r²SCAN run on PdTaF6 (Fm-3m) finished: average volume per atom = 20 Å^3/atom
revTPSS run on Sc2SnN (P6_3/mmc) finished: DOS near EF (about ±0.2 eV) = 0.316 states/eV per atom
r2SCAN+SOC run on ScRhPb (Pnma) finished: ΔHf = -0.6 eV/atom
revPBE0 run on Hg4SSe2Te (P-4m2) finished: calculated energy gap = 0.3 eV
r2SCAN+rVV10 run on Fe2Co3PtNi2 (Pmm2) finished: DOS near EF (about ±0.2 eV) = 0.580 states/eV per atom, spin polarisation of the electronic states near the Fermi level = -51.12 %, largest single-site spin moment (m_max) = 3.125 Bohr magnetons
r²SCAN run on Hf2CrZn (P4/mmm), at the lattice parameters of Ti2CrZn finished: B0 = 237 GPa
rev-vdW-DF2 run on LiAuH2S2 (Pm) finished: hole effective mass mh* harmonically averaged over directions = 0.351 m₀
r²SCAN run on Mg3Hg2SeTe4 (R3m), -2% biaxial strain in the (0001) plane finished: average volume per atom = 32 Å^3/atom